{"compound": "fluorinated wurtzite ZnO(101̄0) with 11.9 F per nm²", "system": "F atom (in F5Mo; bonded to Mo; one of 3 alike) of reacted MoF6 (split into F5MoO (with O from the slab, on Zn) and F (on Zn)), coverage 0.75 × 10¹⁴ cm⁻²", "method": "PBEsol ΔSCF on r2SCAN+rVV10 geometries", "remark": "not checked against measurements; the surface is metastable, as it has a lower form; other products may be lower; less sure, as electrons probably drifted into a level that the hole pulls down", "core-level F 1s binding-energy shift (relative to F bonded to Mo in gaseous MoF6) [eV]": -1.30}
{"compound": "HfZrO4", "space_group": "Pc", "system": "F on O's site next to Y on Hf's site, polar orthorhombic phase, Hf and Zr in alternate (001) planes, charge -2, on the O site with 2 Zr at 2.04 to 2.16 Å and 1 Hf at 2.13 Å, atom: F with 2 Zr at 2.18 to 2.19 Å, 1 Y at 2.35 Å and 4 O at 2.51 to 2.66 Å, part of the defect", "method": "PBEsol ΔSCF on r2SCAN geometries", "remark": "such values missed their lab check, which had only other elements", "core-level F 1s binding-energy shift (relative to F on O's site at charge +1) [eV]": -0.63}
{"compound": "bare monoclinic HfO2(-111)", "system": "F atom (bonded to 2 Hf of the surface; F-surface Hf 2.04 to 2.53 Å) of the adsorbed product of the step WF5* → WF4* + F* (earlier: WF6 dissociates at its bond to F), coverage 0.76 per nm²", "method": "PBEsol ΔSCF on r2SCAN+rVV10 geometries", "remark": "not checked against measurements; the product may have lower forms", "core-level F 1s binding-energy shift (relative to F bonded to W in gaseous WF6) [eV]": -4.03}
{"compound": "adsorbate-free β-Ga₂O₃(010)", "system": "F atom (bonded to Ga of the surface) of reacted MoF6 (split into F4Mo (on Ga and O) and 2 × F (on Ga)), coverage 0.73 × 10¹⁴ cm⁻²", "method": "PBEsol ΔSCF on r2SCAN+rVV10 geometries", "remark": "not checked against measurements; the surface is metastable, as it has a lower form; other products may be lower", "core-level F 1s binding-energy shift (relative to F bonded to Mo in gaseous MoF6) [eV]": -3.57}
{"compound": "gaseous boron trifluoride (BF3)", "system": "F atom (bonded to B; one of 3 alike), isolated molecule", "method": "CCSD(T) with a fixed core hole on r2SCAN+rVV10 geometries", "core-level F 1s binding-energy shift (relative to F bonded to H in gaseous HF) [eV]": 0.58}
{"compound": "4H-SiC", "space_group": "P63mc", "system": "vacancy of Si next to interstitial F, 4H polytype, charge -3, on the Si site with 4 C at 1.88 to 1.89 Å, atom: F with 1 C at 1.42 Å, part of the defect", "method": "HSE06 ΔSCF on r2SCAN geometries", "remark": "such values missed their lab check, which had only other elements", "core-level F 1s binding-energy shift (relative to F on C's site at charge +1) [eV]": -4.08}